Simulation summary

Q: What does r2SCAN+rVV10 give for the band of the Zr-O stretch of OH bonded to Zr (the lower in wavenumber of 2 such; 2 modes per cell) at the reacting site before the step Zr-O-H* + Hf(NMe2)4 → Zr-O-Hf(NMe2)3* + HNMe2 (earlier: ZrCl4 binds at O-H and loses Cl as HCl, then H2O replaces the grafted group's Cl with OH, releasing HCl (three times)) on α-cristobalite SiO₂(101) surface with 4.9 single silanol groups per nm² (1.6 nm² cell) (remark: not checked against measurements; less sure, as it couples to atoms that were held)?
A: The infrared intensity (per cell, field normal to the surface) is 1.1 km/mol.

Q: What does r2SCAN+rVV10 give for the band of the bend of OH bonded to Ga (the higher in wavenumber of 2 such; one mode per cell) at the reacting site after the step O-GaMe2* + H2O → O-GaMe(OH)* + CH4 (earlier: GaMe3 binds at O-H and loses Me as CH4) on amorphous InGaZnO₄ surface model (OH coverage = 6.9 nm⁻²) (1.2 nm² cell) (remark: not checked against measurements; one small patch, and a learned potential made the glass; the product may have lower forms)?
A: The infrared intensity (per cell, field normal to the surface) is 0.2 km/mol.

Q: What does rev-vdW-DF2 give for the band of the symmetric C-H stretch of CH3 bonded to Si (the lower in wavenumber of 2 such; one mode per cell) at the reacting site after the step SiMe2(NMe2)2 → SiMe2(NMe2)* + NMe2* on clean monoclinic HfO₂(-111) surface (1.3 nm² cell) (remark: not checked against measurements; the product may have lower forms)?
A: The infrared intensity (per cell, field normal to the surface) is 11 km/mol.

Q: What does r2SCAN+rVV10 give for the band of the bend of NH bonded to two Si (the 3rd highest in wavenumber of 4 such; one mode per cell) at the reacting site after the step N-H* + SiCl4 → N-SiCl3* + HCl on β-Si₃N₄(0001) with 6.0 NH₂/nm² and 6.0 NH/nm² (1.5 nm² cell) (remark: not checked against measurements; the product may have lower forms)?
A: The infrared intensity (per cell, field normal to the surface) is 9.9 km/mol.

Task: estimate the rev-vdW-DF2 result for the band of the antisymmetric deformation of SiH3 bonded to Sn (2 modes per cell) at the reacting site after the step SiH4(g) → SiH3* + H* (at the two atoms of one dimer (bare Si and bare Sn)) on Si(001)-2×1 surface without adsorbates (2.4 nm² cell) (remark: not checked against measurements; the product may have lower forms).
Answer: infrared intensity (per cell, field normal to the surface) 7.0 km/mol

Q: What does rev-vdW-DF2 give for the band of the rock of CH3 bonded to N (mixed with the antisymmetric N-C stretch of CH3 bonded to N; the lower in wavenumber of 2 such; 12 modes per cell) at the reacting site after the step Ti(NMe2)4 → Ti(NMe2)3* + NMe2* on Ru(0001) covered by a quarter monolayer of hcp-hollow O in a (2×2) structure (1.0 nm² cell) (remark: not checked against measurements; the product may have lower forms)?
A: The infrared intensity (per cell, field normal to the surface) is 6.2 km/mol.